First-principles data

Crystal  Case  Theory  Remark  Result
V_O near an interface of the La-doped HfO2/SiO2/Si(001) stack  4.8 Å into the amorphous HfO2 from interface 2, the first interface of SiO2 with HfO2, total charge 0, reaction: the O vacancy + H2 → 2 H on its cations  HISS  one path at one site in one model; the reactants have a lower arrangement; not checked against measurements  ΔE_IS vs. neutral site + H2(g) -0.03 eV
regular Ga–O bond, near-interface, HfO2 on GaN(0001)  0.0 Å into the GaN from interface 1, the Ga face, (0001), of GaN against HfO2, total charge 0, reaction: among the atoms of Ga-O + H2, a step that breaks O-Hf, O-Hf, Hf-O, Hf-O, Hf-H, Hf-O, O-Hf and H-H and forms O-H, O-Hf, Hf-O, O-Hf, Hf-O, Hf-O, Hf-H and Hf-O  r2SCAN+rVV10  one path at one site in one model; may include a change elsewhere in the stack; not checked against measurements  ΔE_IS vs. neutral site + H2(g) 0.85 eV; energy of the final state with respect to the neutral site plus free H2 0.75 eV
V_O near the SiO2/Si0.5Ge0.5(001) interface, Si0.5Ge0.5 strained to Si  5.7 Å into the amorphous SiO2 from interface 1, total charge 0, reaction: Si-Si + H2 → Si-H + H-Si  RPBE  one path at one site in one model; the reactants have a lower arrangement; not checked against measurements  ΔE_IS vs. neutral site + H2(g) 0.96 eV
unbroken, regular Si-O bond in the vicinity of the a-HfO2-on-a-SiO2 interface (model no. 2)  0.7 Å into the amorphous SiO2 from interface 1, total charge 0, reaction: Si-O + H2 → Si-H + H-O  HISS  one path at one site in one model; not checked against measurements  ΔE_IS vs. neutral site + H2(g) -0.02 eV; transition-state energy, E_TS, with the bare neutral site and H2 in the gas phase as the energy zero 2.77 eV; energy of the final state with respect to the neutral site plus free H2 2.03 eV
regular Hf–O bond, near-interface, HfO2 on GaAs(110)  1.8 Å into the amorphous HfO2 from interface 1, the upper (110) face of GaAs against HfO2, total charge 0, reaction: Hf-O + H2 → Hf-H + H-O  r2SCAN+rVV10  one path at one site in one model; the reactants have a lower arrangement; not checked against measurements  ΔE_IS vs. neutral site + H2(g) 0.39 eV
SiO2/Si(110) interface with a nearby oxygen vacancy  0.7 Å into the amorphous SiO2 from interface 1, total charge 0, reaction: Si-Si + H2 → Si-H + H-Si  r2SCAN meta-GGA  one path at one site in one model; may include a change elsewhere in the stack; not checked against measurements  ΔE_IS vs. neutral site + H2(g) 0.29 eV; transition-state energy, E_TS, with the bare neutral site and H2 in the gas phase as the energy zero 1.81 eV; energy of the final state with respect to the neutral site plus free H2 -0.55 eV
single oxygen vacancy near the interface between (100)-oriented orthorhombic Hf0.5Zr0.5O2 and the amorphous Al2O3 beneath it  2.1 Å into the orthorhombic Hf0.5Zr0.5O2 from interface 1, total charge 0, reaction: among the atoms of the O vacancy + H2, a step that breaks Zr-H, Hf-H and Al-O and forms Zr-H, Hf-O and O-H  RPBE  one path at one site in one model; not checked against measurements  ΔE_IS vs. neutral site + H2(g) -0.29 eV
an O vacancy near the interface of nitrided SiO2 on the polar faces of 4H-SiC  0.6 Å into the amorphous SiO2 from interface 2, the C face, (000-1), of 4H-SiC against nitrided SiO2, total charge 0, reaction: Si-C + H2 → Si-H + H-C  r2SCAN meta-GGA  one path at one site in one model; may include a change elsewhere in the stack; the reactants have a lower arrangement; not checked against measurements  ΔE_IS vs. neutral site + H2(g) 0.44 eV